Boltzmann equation in r²SCAN run on Na3InO3 [P-1] finished: share of the lattice thermal conductivity that is tunnelling between modes at 300 K by the Boltzmann equation in r2SCAN = 14.74 %, ratio of the best direction's lattice thermal conductivity to the worst's at 300 K by the Boltzmann equation in r2SCAN = 1.53, lattice thermal conductivity in its worst direction at 300 K by the Boltzmann equation in r2SCAN = 2.17 W/(m K), mean width of the phonons, as a share of their frequency, at 300 K by the Boltzmann equation in r2SCAN = 4.06 %, mean lattice thermal conductivity at 300 K by the Boltzmann equation in r2SCAN = 2.59 W/(m K)
Boltzmann equation in r²SCAN run on ZnGaPS [R3m] finished: share of the lattice thermal conductivity that is tunnelling between modes at 300 K by the Boltzmann equation in r2SCAN = 0.32 %, ratio of the best direction's lattice thermal conductivity to the worst's at 300 K by the Boltzmann equation in r2SCAN = 1.09, lattice thermal conductivity in its worst direction at 300 K by the Boltzmann equation in r2SCAN = 30.35 W/(m K), mean width of the phonons, as a share of their frequency, at 300 K by the Boltzmann equation in r2SCAN = 1.22 %, mean lattice thermal conductivity in r2SCAN at 300 K = 31.24 W/(m K)
Boltzmann equation in r²SCAN+rVV10 run on B2AsP [I-42d] finished: share of the lattice thermal conductivity that is tunnelling between modes at 300 K by the Boltzmann equation in r2SCAN = 0.09 %, ratio of the best direction's lattice thermal conductivity to the worst's at 300 K by the Boltzmann equation in r2SCAN = 1.00, lattice thermal conductivity in its worst direction at 300 K by the Boltzmann equation in r2SCAN = 268.03 W/(m K), mean width of the phonons, as a share of their frequency, at 300 K by the Boltzmann equation in r2SCAN = 0.11 %, mean lattice thermal conductivity at 300 K by the Boltzmann equation in r2SCAN = 268.68 W/(m K)
Boltzmann equation in r²SCAN run on Li2HfN2 [P-3m1] finished: share of the lattice thermal conductivity that is tunnelling between modes at 300 K by the Boltzmann equation in r2SCAN = 2.40 %, ratio of the best direction's lattice thermal conductivity to the worst's at 300 K by the Boltzmann equation in r2SCAN = 2.39, lattice thermal conductivity in its worst direction at 300 K by the Boltzmann equation in r2SCAN = 6.80 W/(m K), mean width of the phonons, as a share of their frequency, at 300 K by the Boltzmann equation in r2SCAN = 1.91 %, mean lattice thermal conductivity in r2SCAN at 300 K = 13.1 W/(m K)
Boltzmann equation in r²SCAN run on AgPd2Se3 [P-3m1] finished: share of the lattice thermal conductivity that is tunnelling between modes at 300 K by the Boltzmann equation in r2SCAN = 15.34 %, mean width of the phonons, as a share of their frequency, at 300 K by the Boltzmann equation in r2SCAN = 2.98 %
Boltzmann equation in r²SCAN run on SrAl4O7 [C2/c] finished: share of the lattice thermal conductivity that is tunnelling between modes at 300 K by the Boltzmann equation in r2SCAN = 6.61 %, ratio of the best direction's lattice thermal conductivity to the worst's at 300 K by the Boltzmann equation in r2SCAN = 1.57, lattice thermal conductivity in r2SCAN at 300 K in the worst direction = 7.04 W/(m K), mean width of the phonons, as a share of their frequency, at 300 K by the Boltzmann equation in r2SCAN = 1.14 %, mean lattice thermal conductivity at 300 K by the Boltzmann equation in r2SCAN = 8.42 W/(m K)
Boltzmann equation in r²SCAN+rVV10 run on geikielite (MgTiO3) [R-3] finished: share of the lattice thermal conductivity that is tunnelling between modes at 300 K by the Boltzmann equation in r2SCAN = 4.19 %, ratio of the best direction's lattice thermal conductivity to the worst's at 300 K by the Boltzmann equation in r2SCAN = 1.08, lattice thermal conductivity in its worst direction at 300 K by the Boltzmann equation in r2SCAN = 12.35 W/(m K), mean width of the phonons, as a share of their frequency, at 300 K by the Boltzmann equation in r2SCAN = 1.64 %, mean lattice thermal conductivity in r2SCAN with dispersion forces at 300 K = 13.0 W/(m K) [measured: thermal conductivity = 6.7 W/(m K) (ceramic, 298 K, 1.7% porosity)]
Boltzmann equation in r²SCAN run on spinel Sn3N4 finished: share of the lattice thermal conductivity that is tunnelling between modes at 300 K by the Boltzmann equation in r2SCAN = 1.61 %, ratio of the best direction's lattice thermal conductivity to the worst's at 300 K by the Boltzmann equation in r2SCAN = 1.00, lattice thermal conductivity in its worst direction at 300 K by the Boltzmann equation in r2SCAN = 43.28 W/(m K), mean width of the phonons, as a share of their frequency, at 300 K by the Boltzmann equation in r2SCAN = 0.69 %, mean lattice thermal conductivity in r2SCAN at 300 K = 43.28 W/(m K)
Boltzmann equation in r²SCAN run on RaSr2O3 [P-3m1] finished: share of the lattice thermal conductivity that is tunnelling between modes at 300 K by the Boltzmann equation in r2SCAN = 9.37 %, ratio of the lattice thermal conductivity in r2SCAN at 300 K in the best direction to that in the worst = 1.22, lattice thermal conductivity in r2SCAN at 300 K in the worst direction = 2.40 W/(m K), mean width of the phonons, as a share of their frequency, in r2SCAN at 300 K = 5.1 %, mean lattice thermal conductivity at 300 K by the Boltzmann equation in r2SCAN = 2.76 W/(m K)
Boltzmann equation in r²SCAN run on AlSiCN [P3m1] finished: share of the lattice thermal conductivity that is tunnelling between modes at 300 K by the Boltzmann equation in r2SCAN = 0.00 %, ratio of the best direction's lattice thermal conductivity to the worst's at 300 K by the Boltzmann equation in r2SCAN = 1.44, lattice thermal conductivity in its worst direction at 300 K by the Boltzmann equation in r2SCAN = 231.94 W/(m K), mean width of the phonons, as a share of their frequency, at 300 K by the Boltzmann equation in r2SCAN = 0.20 %, mean lattice thermal conductivity in r2SCAN at 300 K = 300.65 W/(m K)
Boltzmann equation in r²SCAN+rVV10 run on Cu2CdSiSe4 [Pc] finished: share of the lattice thermal conductivity that is tunnelling between modes at 300 K by the Boltzmann equation in r2SCAN = 5.52 %, ratio of the lattice thermal conductivity in r2SCAN with dispersion forces at 300 K in the best direction to that in the worst = 1.15, lattice thermal conductivity in r2SCAN with dispersion forces at 300 K in the worst direction = 2.30 W/(m K), mean width of the phonons, as a share of their frequency, in r2SCAN with dispersion forces at 300 K = 3.2 %, mean lattice thermal conductivity at 300 K by the Boltzmann equation in r2SCAN = 2.44 W/(m K)
Boltzmann equation in r²SCAN+rVV10 run on Bi3InTe6 [R3m] finished: share of the lattice thermal conductivity that is tunnelling between modes at 300 K by the Boltzmann equation in r2SCAN = 17.83 %, mean width of the phonons, as a share of their frequency, at 300 K by the Boltzmann equation in r2SCAN = 4.66 %, mean lattice thermal conductivity at 300 K by the Boltzmann equation in r2SCAN = 0.74 W/(m K)
Boltzmann equation in r²SCAN run on CrTaO4 [I41md] finished: share of the lattice thermal conductivity that is tunnelling between modes at 300 K by the Boltzmann equation in r2SCAN = 2.56 %, mean width of the phonons, as a share of their frequency, in r2SCAN at 300 K = 1.2 %
Boltzmann equation in r²SCAN+rVV10 run on Ge3Te4 [R-3m] finished: share of the lattice thermal conductivity that is tunnelling between modes at 300 K by the Boltzmann equation in r2SCAN = 9.00 %, mean width of the phonons, as a share of their frequency, in r2SCAN at 300 K = 2.6 %
Boltzmann equation in r²SCAN+rVV10 run on Ca2HgCdSe4 [I-42m] finished: share of the lattice thermal conductivity that is tunnelling between modes at 300 K by the Boltzmann equation in r2SCAN = 16.19 %, ratio of the lattice thermal conductivity in r2SCAN with dispersion forces at 300 K in the best direction to that in the worst = 1.93, lattice thermal conductivity in r2SCAN with dispersion forces at 300 K in the worst direction = 0.50 W/(m K), mean width of the phonons, as a share of their frequency, in r2SCAN with dispersion forces at 300 K = 4.5 %, mean lattice thermal conductivity at 300 K by the Boltzmann equation in r2SCAN = 0.81 W/(m K)
Boltzmann equation in r²SCAN+rVV10 run on Bi4Se3S3 [R3m] finished: share of the lattice thermal conductivity that is tunnelling between modes at 300 K by the Boltzmann equation in r2SCAN = 10.79 %, mean width of the phonons, as a share of their frequency, at 300 K by the Boltzmann equation in r2SCAN = 3.98 %, mean lattice thermal conductivity at 300 K by the Boltzmann equation in r2SCAN = 2.04 W/(m K)
Boltzmann equation in r²SCAN+rVV10 run on half-Heusler TiPtSn [F-43m] finished: share of the lattice thermal conductivity that is tunnelling between modes at 300 K by the Boltzmann equation in r2SCAN = 0.40 %, ratio of the best direction's lattice thermal conductivity to the worst's at 300 K by the Boltzmann equation in r2SCAN = 1.00, lattice thermal conductivity in its worst direction at 300 K by the Boltzmann equation in r2SCAN = 19.88 W/(m K), mean width of the phonons, as a share of their frequency, in r2SCAN with dispersion forces at 300 K = 0.5 %, mean lattice thermal conductivity at 300 K by the Boltzmann equation in r2SCAN = 19.88 W/(m K)
Boltzmann equation in r²SCAN run on TiSn3O8 [Cmmm] finished: share of the lattice thermal conductivity that is tunnelling between modes at 300 K by the Boltzmann equation in r2SCAN = 1.73 %, ratio of the best direction's lattice thermal conductivity to the worst's at 300 K by the Boltzmann equation in r2SCAN = 1.49, lattice thermal conductivity in its worst direction at 300 K by the Boltzmann equation in r2SCAN = 18.81 W/(m K), mean width of the phonons, as a share of their frequency, at 300 K by the Boltzmann equation in r2SCAN = 1.30 %, mean lattice thermal conductivity in r2SCAN at 300 K = 22.9 W/(m K)
Boltzmann equation in r²SCAN+rVV10 run on Sr2In2SnS7 [P21/m] finished: share of the lattice thermal conductivity that is tunnelling between modes at 300 K by the Boltzmann equation in r2SCAN = 11.91 %, ratio of the best direction's lattice thermal conductivity to the worst's at 300 K by the Boltzmann equation in r2SCAN = 2.25, lattice thermal conductivity in its worst direction at 300 K by the Boltzmann equation in r2SCAN = 1.48 W/(m K), mean width of the phonons, as a share of their frequency, at 300 K by the Boltzmann equation in r2SCAN = 2.60 %, mean lattice thermal conductivity at 300 K by the Boltzmann equation in r2SCAN = 2.21 W/(m K), mean lattice thermal conductivity in r2SCAN with dispersion forces at 300 K in grains of 20 nm = 1.12 W/(m K)
Boltzmann equation in r²SCAN+D4 run on ScAsS3 [P21/m] finished: share of the lattice thermal conductivity that is tunnelling between modes at 300 K by the Boltzmann equation in r2SCAN = 3.36 %, mean lattice thermal conductivity at 300 K by the Boltzmann equation in r2SCAN = 5.66 W/(m K), mean width of the phonons, as a share of their frequency, in r2SCAN with dispersion forces at 300 K = 1.9 %, lattice thermal conductivity in its worst direction at 300 K by the Boltzmann equation in r2SCAN = 1.36 W/(m K), ratio of the lattice thermal conductivity in r2SCAN with dispersion forces at 300 K in the best direction to that in the worst = 7.2
Boltzmann equation in r²SCAN+rVV10 run on AlSiO3 [P-31m] finished: share of the lattice thermal conductivity that is tunnelling between modes at 300 K by the Boltzmann equation in r2SCAN = 1.01 %, ratio of the best direction's lattice thermal conductivity to the worst's at 300 K by the Boltzmann equation in r2SCAN = 1.53, lattice thermal conductivity in its worst direction at 300 K by the Boltzmann equation in r2SCAN = 47.33 W/(m K), mean width of the phonons, as a share of their frequency, at 300 K by the Boltzmann equation in r2SCAN = 0.52 %, mean lattice thermal conductivity in r2SCAN with dispersion forces at 300 K = 64.0 W/(m K)
Boltzmann equation in r²SCAN run on AgZn2BO4 [I-42m] finished: share of the lattice thermal conductivity that is tunnelling between modes at 300 K by the Boltzmann equation in r2SCAN = 3.16 %, ratio of the best direction's lattice thermal conductivity to the worst's at 300 K by the Boltzmann equation in r2SCAN = 1.37, lattice thermal conductivity in its worst direction at 300 K by the Boltzmann equation in r2SCAN = 5.29 W/(m K), mean width of the phonons, as a share of their frequency, at 300 K by the Boltzmann equation in r2SCAN = 2.00 %, mean lattice thermal conductivity at 300 K by the Boltzmann equation in r2SCAN = 6.59 W/(m K)
Boltzmann equation in r²SCAN run on La2GaP [Cmcm] finished: share of the lattice thermal conductivity that is tunnelling between modes at 300 K by the Boltzmann equation in r2SCAN = 1.67 %, mean width of the phonons, as a share of their frequency, at 300 K by the Boltzmann equation in r2SCAN = 1.46 %
Boltzmann equation in r²SCAN+rVV10 run on CdBeSe2 [Pna21] finished: share of the lattice thermal conductivity that is tunnelling between modes at 300 K by the Boltzmann equation in r2SCAN = 1.80 %, ratio of the best direction's lattice thermal conductivity to the worst's at 300 K by the Boltzmann equation in r2SCAN = 1.19, lattice thermal conductivity in its worst direction at 300 K by the Boltzmann equation in r2SCAN = 6.00 W/(m K), mean width of the phonons, as a share of their frequency, at 300 K by the Boltzmann equation in r2SCAN = 0.90 %, mean lattice thermal conductivity in r2SCAN with dispersion forces at 300 K = 6.55 W/(m K)